Crystal & Space group & Case & Functional & Remark & Result \\
\hline
Cu5Ge2 & R-3m & -2.4% biaxial strain in the (0001) plane & DFT-PBE & - & density of states within about 0.2 eV of the Fermi level 0.316 states/eV per atom; energy relative to the unstrained cell 11.98 meV/atom; mean in-plane stress, positive in tension -5.516 GPa \\
Hf2TaNbC4 (hafnium tantalum niobium carbide) & P2/m, #10 & - & WC & - & calculated band gap 0.00 eV \\
AlNbO4 & P-4m2 & - & DFT (r2SCAN) & doubtful & hole mass (harmonic mean over directions) 1.074 m_e \\
Bi2TiAlO6 (bismuth titanium aluminum oxide) & Fm-3m, #225 & at 3 GPa & DFT (r2SCAN) & - & calculated band gap 0.00 eV \\